We ran r²SCAN, from the optical spectrum on Sc$_{6}$SiS$_{5}$ (C2/m, #12) and found that its ħω_p (Drude) is 4.63 eV.
We ran r²SCAN+rVV10, for the best-conducting or the mean polarisation on Mg$_{2}$La$_{4}$N$_{4}$S (P$\bar{3}$m1, #164) and found that its lowest plasmon energy (best-conducting or mean polarization) is 1.85 eV.